Computed values

Task: estimate the DFT-PBEsol result for TaW$_7$ [No. 10].
Answer: shortest Ta–neighbor distance in the first coordination shell 2.740 Å and distance from tantalum to the furthest atom in its first coordination sphere 2.764 Å

Task: estimate the PBE+U result for Cr$_2$SbFeO$_6$ [No. 146].
Answer: highest spin moment of any atom 3.740 Bohr magnetons

Q: What does DFT (LDA) give for CoNi$_2$Cu [No. 12] (-2% biaxial strain in the (001) plane)?
A: The electronic DOS in a window of about ±0.2 eV centered on the Fermi energy is 1.086 states/eV per atom, the mean Fermi speed is 2.525 10⁵ m/s, the degree of spin polarisation around E$_F$ is -66.97 % and the highest spin moment of any atom is 1.551 Bohr magnetons.

Q: What does DFT-PBEsol give for Sc$_2$MgCdGa$_2$O$_8$ [No. 6]?
A: The effective mass of electrons is 0.36 m₀.